Computed values

When an O atom (bonded to 3 In and 1 Ga at 1.96 to 2.24 Å) in amorphous In-Ga-Zn oxide (In:Ga:Zn = 3:2:1) (defect-free, quenched sample 7) is calculated with LAK on r2SCAN geometries (remark: such values missed their lab check; a learned potential made the glass), the ¹⁷O quadrupolar coupling constant C_Q is -1.06 MHz. We ran LAK on r2SCAN geometries on an O atom (bonded to 3 In and 1 Ga at 2.03 to 2.32 Å) in In-Ga-O in the amorphous phase (In:Ga at. ratio 1:1) (sample 8, generated by quenching, no defect introduced) (remark: such values missed their lab check; a learned potential made the glass) and found that its ¹⁷O quadrupolar coupling constant C_Q is -2.95 MHz. When an O atom (bonded to 1 In and 2 Ga; 3.62 Å from the defect) at an O vacancy (charge +2; the missing O was bonded to 1 Ga and 3 Zn; nearest metals Zn at 2.0 Å, Zn at 2.5 Å, Zn at 2.8 Å, Zn at 2.8 Å and Ga at 3.0 Å) in amorphous 1:3:6 indium-gallium-zinc oxide is calculated with HSE06 on r2SCAN geometries (remark: such values missed their lab check; a learned potential made the glass; includes a lasting rearrangement of the glass), the ¹⁷O quadrupolar coupling constant C_Q is 5.36 MHz. We ran HSE06 on r2SCAN geometries on an O atom (bonded to 2 In and 1 Ga; 3.43 Å from the defect) at interstitial H (charge -1; as a hydroxyl; nearest metals In at 2.5 Å, In at 2.6 Å, In at 2.7 Å, In at 2.7 Å and In at 3.0 Å) in amorphous 10:1:1 indium-gallium-zinc oxide (remark: such values missed their lab check; a learned potential made the glass; it may ionize in a larger cell; metals trap two of the electrons, and in HSE06 such forms are almost never as stable as charge +1; includes a lasting rearrangement of the glass) and found that its ¹⁷O quadrupolar coupling constant C_Q is -5.26 MHz. We ran DFT-r2SCAN on an O atom (bonded to 1 Ga and 3 Zn; 2.82 Å from the defect) at an O vacancy (charge +2; the missing O was bonded to 1 Ga and 2 Zn; nearest metals Zn at 2.0 Å, Zn at 2.7 Å, Ga at 2.7 Å, Zn at 2.8 Å and Zn at 3.0 Å) in amorphous Ga-Zn oxide (Ga:Zn = 1:5) (remark: such values missed their lab check; a learned potential made the glass; includes a lasting rearrangement of the glass) and found that its ¹⁷O quadrupolar coupling constant C_Q is -3.40 MHz and its EFG asymmetry parameter η is 0.39. We ran LAK on r2SCAN geometries on an O atom (bonded to 2 In and 2 Ga; 3.02 Å from the defect) at an O vacancy (charge 0; the missing O was bonded to 2 Ga and 1 Zn; nearest metals Ga at 1.5 Å, Ga at 1.5 Å, Zn at 2.0 Å, Ga at 2.9 Å and Zn at 3.5 Å) in amorphous In-Ga-Zn oxide (In:Ga:Zn = 1:3:2) (remark: such values missed their lab check; a learned potential made the glass) and found that its ¹⁷O quadrupolar coupling constant C_Q is -3.62 MHz. When an O atom (bonded to 3 In at 2.07 to 2.13 Å) in amorphous In-Ga-Zn oxide (In:Ga:Zn = 4:1:1) (defect-free, quenched sample 6) is calculated with r2SCAN with semicore states (remark: such values missed their lab check; a learned potential made the glass), the ¹⁷O quadrupolar coupling constant C_Q is 4.93 MHz. When an O atom (bonded to 1 In, 1 Ga and 1 Zn; 3.06 Å from the defect) (the higher in coupling of 2 such) at an O vacancy holding one H (charge -1; as H on metal; the missing O was bonded to 2 In and 2 Zn; nearest metals Zn at 1.8 Å, Zn at 2.0 Å, In at 2.1 Å, In at 2.6 Å and Zn at 3.8 Å) in InGaZnO<sub>4</sub> in the amorphous state is calculated with LAK on r2SCAN geometries (remark: such values missed their lab check; a learned potential made the glass; it may ionize in a larger cell; metals trap two of the electrons, and in HSE06 such forms are almost never as stable as charge +1), the ¹⁷O quadrupolar coupling constant C_Q is 4.73 MHz. We ran r2SCAN with semicore states on an O atom (bonded to 3 In at 2.03 to 2.09 Å) in In<sub>2</sub>O<sub>3</sub> in the amorphous state (sample 7, generated by quenching, no defect introduced) (remark: such values missed their lab check; a learned potential made the glass; the sign means little, as η is near 1) and found that its ¹⁷O quadrupolar coupling constant C_Q is 4.54 MHz. When an O atom (bonded to 3 In and 1 Ga; to 2 In and 1 Ga without the defect; 3.36 Å from the defect) at an O vacancy (charge +2; the missing O was bonded to 4 In; nearest metals In at 2.3 Å, In at 2.3 Å, In at 2.5 Å, In at 2.7 Å and Ga at 3.8 Å) in In-Ga-O in the amorphous phase (In:Ga at. ratio 2:1) is calculated with HSE06 on r2SCAN geometries (remark: such values missed their lab check; a learned potential made the glass), the ¹⁷O quadrupolar coupling constant C_Q is 3.01 MHz. When an O atom (bonded to 1 In and 2 Ga; 3.03 Å from the defect) at interstitial H (charge +1; as a hydroxyl; nearest metals Ga at 2.5 Å, Ga at 2.6 Å, In at 2.8 Å, Ga at 2.8 Å and In at 2.9 Å) in amorphous In-Ga oxide (In:Ga = 1:5) is calculated with DFT-r2SCAN (remark: such values missed their lab check; a learned potential made the glass), the ¹⁷O quadrupolar coupling constant C_Q is 5.44 MHz and the EFG asymmetry parameter η is 0.17. When an O atom (bonded to 1 In and 3 Zn; 3.55 Å from the defect) at an O vacancy (charge 0; the missing O was bonded to 3 In and 1 Zn; nearest metals Zn at 1.6 Å, In at 2.1 Å, In at 2.3 Å, In at 2.8 Å and In at 2.9 Å) in amorphous 5:1:6 indium-gallium-zinc oxide is calculated with HSE06 on r2SCAN geometries (remark: such values missed their lab check; a learned potential made the glass), the ¹⁷O quadrupolar coupling constant C_Q is -1.87 MHz. When an O atom (bonded to 3 Ga; 3.35 Å from the defect) at interstitial H (charge +1; as a hydroxyl; nearest metals Ga at 2.5 Å, Ga at 2.6 Å, Ga at 2.8 Å, Ga at 2.9 Å and In at 3.1 Å) in amorphous In-Ga oxide (In:Ga = 1:2) is calculated with DFT-r2SCAN (remark: such values missed their lab check; a learned potential made the glass; includes a lasting rearrangement of the glass), the ¹⁷O quadrupolar coupling constant C_Q is 5.57 MHz and the EFG asymmetry parameter η is 0.34. We ran LAK on r2SCAN geometries on an O atom (bonded to 3 In at 2.04 to 2.14 Å) in In-Ga-O in the amorphous phase (In:Ga at. ratio 3:1) (sample 6, generated by quenching, no defect introduced) (remark: such values missed their lab check; a learned potential made the glass) and found that its ¹⁷O quadrupolar coupling constant C_Q is 4.64 MHz. When an O atom (bonded to 1 Ga and 2 Zn; 2.72 Å from the defect) at interstitial H (charge +1; as a hydroxyl; nearest metals Ga at 2.3 Å, Zn at 2.4 Å, Ga at 2.4 Å, Ga at 2.6 Å and Zn at 2.7 Å) in Ga-Zn-O in the amorphous phase (Ga:Zn at. ratio 1:2) is calculated with LAK on r2SCAN geometries (remark: such values missed their lab check; a learned potential made the glass), the ¹⁷O quadrupolar coupling constant C_Q is 3.04 MHz. When an O atom (neighbours Ga at 1.84 Å (which has 4 O), Ga at 1.89 Å (5 O), Ga at 2.22 Å (5 O); 3.43 Å from the defect) at an O vacancy (charge 0; the missing O was bonded to 3 Ga; nearest metals Ga at 1.5 Å, Ga at 1.6 Å, Ga at 2.6 Å, Ga at 3.5 Å and Zn at 3.5 Å) in amorphous 1:4:1 indium-gallium-zinc oxide is calculated with LAK on r2SCAN geometries (remark: such values missed their lab check; a learned potential made the glass), the ¹⁷O quadrupolar coupling constant C_Q is 4.85 MHz and the EFG asymmetry parameter η is 0.62.